First-principles data

Crystal & Case & Functional & Remark & log10(rate/s⁻¹) per free site from the gas at 1 Torr, 400 °C & log10(rate/s⁻¹) per free site from the gas at 1 Torr, 600 °C & log10(rate/s⁻¹) per free site from the gas at 1 Torr, 800 °C & log10(rate/s⁻¹) per free site from the gas at 1 Torr, 1000 °C & log10 of the rate constant in s⁻¹ from the adsorbed state at 400 °C & log10 of the rate constant in s⁻¹ from the adsorbed state at 600 °C \\
\hline
H-covered Si(001)-2×1 with rebonded SB steps & reaction Si3H8(g) + H* → SiH3* + Si2H6(g) (exchange with a surface group; the molecule's Si atom gives one of its own H atoms to the leaving group, and takes the surface's) at a surface Si atom that is rebonded to a step, 4.73 nm² simulation cell & transition-state theory on r²SCAN+rVV10 & not checked against measurements; a lower path may exist & -10.4 & -7.7 & -6.0 & -4.8 & -1.6 & 1.7 \\